With DFT (LDA), we obtain for the (100) surface plane of rutile VO2 (t_film = 4.6 Å) (remark: doubtful) a N(E) within ~0.2 eV of E_F of 0.977 states/eV per atom.

With DFT-PBEsol, we obtain for Br at the Se position (site 5 of 5) in TeSe5 (P1) (4% Br-doped) an a of 4.087 angstrom, a cell parameter along the b axis of 6.646 angstrom, a lattice parameter c of 6.654 angstrom, a ⟨d⟩ from the doped site to its 2 NNs of 2.818 angstrom and an atomic volume change ΔΩ/Ω_0 of 0.555 %.